Computed values

Crystal	Symmetry	System	Method	Remark	Result
AlFe2Ti	P4/mmm, #123	-	v2-sregTM	-	DOS within ~0.4 eV of EF 0.792 states/eV per atom; largest on-site spin moment 0.499 μ_B
Sc2Pd4ZnIn	R-3m	Ag substituting for In, 1 in 4	HSE06 hybrid DFT	-	DOS within ~0.4 eV of EF 0.442 states/eV per atom
ordered Hf0.125Zr0.25Ti0.625N	R3m, #160	O at the N position (site 6 of 8), doped with 4.17% oxygen	HSE06 hybrid DFT	-	DOS within ~0.4 eV of EF 0.306 states/eV per atom
Ir6TaZr	P4/mmm, #123	neutral Zr-on-Ta antisite, periodic cell with 32 atoms	rMS-RPBEl	-	DOS within ~0.4 eV of EF 0.602 states/eV per atom
MoTiW2Se8	Pmm2, #25	-	HSEsol+SOC	doubtful: the average over energy may be far from the value at the Fermi level itself, and can even change the other way	DOS within ~0.4 eV of EF 0.205 states/eV per atom
ordered CaMg5Al0.5InGa0.5	C2, #5	-	AM05	doubtful	DOS within ~0.4 eV of EF 0.356 states/eV per atom
HgFeC4N4S4	I-4	neutral H interstitial, 28-atom cell	r2SCAN meta-GGA	-	DOS within ~0.4 eV of EF 0.128 states/eV per atom; spin polarization around the Fermi energy -99.51 %; net magnetic moment of the simulation cell (spin only) 9 μ_B; largest on-site spin moment 3.764 μ_B
AgPt9V2	P4/mmm, #123	Au at the Pt position (site 1 of 4), sublattice concentration 1/18	r2SCAN+rVV10	-	DOS within ~0.4 eV of EF 0.808 states/eV per atom; spin polarization around the Fermi energy 29.55 %; largest on-site spin moment 1.325 μ_B
AuNb5	P-1, #2	-	BEEF-vdW	-	DOS within ~0.4 eV of EF 0.963 states/eV per atom
Ti2As	P31m, #157	-	N12-SX	-	DOS within ~0.4 eV of EF 0.674 states/eV per atom
Al5Cr2Hf	C2/m, #12	Nb at the Hf position, sublattice concentration 1/4	HSE06 hybrid DFT	-	DOS within ~0.4 eV of EF 0.240 states/eV per atom; spin polarization around the Fermi energy -10.03 %; net magnetic moment of the simulation cell (spin only) 28.65 μ_B; largest on-site spin moment 3.646 μ_B
GeS	Amm2, #38	-	DFT-LDA	-	DOS within ~0.4 eV of EF 0.083 states/eV per atom